compound & space group & method & result \\
\hline
thortveitite-type manganous pyrophosphate & - & HSE06 & largest on-site spin moment 4.278 μB \\
InAlN2 & P3m1 & r2SCAN & v$_t$ (polycrystal) 3.876 km s⁻¹; Debye characteristic temperature from elastic data 548.5 K \\